| compound | space group | theory | result |
|---|---|---|---|
| Ba2Na2O12W3 | P1 | DFT-HSE06 | calculated direct band gap 6.14 eV |
| BiCsFe2O5 | P2/c | r2SCAN+U | ΔE_f -1.64 eV/atom |